Compound & Symmetry & System & Theory & Result \\
\hline
HfNi$_{2}$Cu & I4/mmm & - & r2SCAN & lattice constant a 3.782 Å; length of lattice vector c 7.288 Å; density 11.45 g/cc; nearest-neighbor distance averaged over all atoms 2.626 Å; smallest interatomic separation 2.626 Å \\
MgZrSb$_{2}$ & P-3m1 & Cu atom occupying a Mg lattice site, 1 out of 9 & r2SCAN & lattice constant a 4.128 Å; length of lattice vector c 6.848 Å; mean dopant–neighbour distance over the 6 closest atoms 2.852 Å; relative change in mean atomic volume -1.427 % \\
K$_{5}$F$_{4}$Cl & R-3m & Sr atom occupying a K lattice site (site 2 of 3), 1 out of 15 & r2SCAN & lattice constant a 3.934 Å; length of lattice vector c 48.54 Å; mean dopant–neighbour distance over the 6 closest atoms 2.669 Å; relative change in mean atomic volume 3.921 % \\
Ag2GeSeTe2 & Cm & Pb substituting for Ge, 1 in 6 & r2SCAN & lattice constant a 7.529 Å; unit-cell parameter b 13.24 Å; length of lattice vector c 7.190 Å; mean dopant–neighbour distance over the 4 closest atoms 2.882 Å; relative change in mean atomic volume 1.528 % \\